Calculated properties

| formula | case | functional | remark | harmonic normal-mode frequency [cm⁻¹] |
|---|---|---|---|---|
| α-cristobalite SiO2(101) with 4.9 single silanols per nm² | gain peak (mostly the O-H stretch of hydrogen-bonded OH bonded to Si; the higher in wavenumber of 2 such) in the infrared difference spectrum (after less before, reacting groups only, field normal to the surface, 20 cm-1 line width) of the step O-H* + Hf(MeCp)2Me(OMe) → O-Hf(MeCp)2(OMe)* + CH4, 1.6 nm² cell | r2SCAN+rVV10 | such values missed their lab check in r2SCAN+rVV10; the product may have lower forms | 3520 |
| otherwise H-terminated Si(001)-2×1 | band of the bend of SiH bonded to Cl and two Si (the higher in wavenumber of 2 such; one mode per cell) at the reacting site before the step Cl* + H* → HCl(g) (with both atoms from the first of two neighbouring top atoms that aren't dimerised (SiH-Cl and GeH-H); each site atom also has an outer H), simulation cell of 2.4 nm² | rev-vdW-DF2 | - | 737 |